First-principles data

## MnFePd [Fmm2]
PBE results
calculated density: 9.232 g cm⁻³
⟨dNN⟩: 2.562 Å
cell length a: 3.794 Å
b lattice parameter: 3.797 Å
cell parameter along the c axis: 10.85 Å
mean bond length between the Pd site and its 12 nearest neighbours: 2.681 Å

## rhombohedral ordered Sc0.5In0.5N [R-3m]
PBEsol results
volume: 12 Å³ per atom

## monoclinic Pt2S2SeTe [Cm], [100] axis strained by -3%, remaining dimensions unchanged
LDA results
DOS near EF (about ±0.2 eV): 0.237 states/eV per atom
strain energy Es: 7.210 meV per atom

## monoclinic PdAg3Cu2Sn2 [Pm], ε_biax = -1% in the (100) plane
PBEsol results
volume: 16 Å³ per atom

## monoclinic GdCuS2 [P2_1/c]
PBE+U results
maximum spin magnetic moment on a single atom: 6.870 μ_B

## orthorhombic PdNiGeSi [Pmn2_1]
PBE results
DOS near EF (about ±0.2 eV): 0.264 states/eV per atom

## tetragonal ordered CdTe0.5S0.5 [P-4m2]
HSE06 results
calculated VBM–CBM gap: 1.4 eV

## orthorhombic Y2Pt8GaAl [Cmmm]
LDA results
DOS near EF (about ±0.4 eV): 0.389 states/eV per atom

## orthorhombic NiNbO4 [Immm], in the FeNbO4 lattice
PBEsol results
⟨dNN⟩: 1.977 Å
mean bond length between the Ni site and its 6 nearest neighbours: 1.978 Å

## MoSeTe [P-6m2]
PET-OMat-S+D3(BJ) (machine-learned potential) results
formation energy from the elements: -0.5 eV atom⁻¹

## CdZnTe2 [P3m1]
PBEsol results
remark: without LO-TO splitting
top zone-centre optical mode: 175 cm⁻¹

## MoRuSi [F-43m]
SevenNet-l3i5 (machine-learned potential) results
remark: without LO-TO splitting
top zone-centre optical mode: 319 cm⁻¹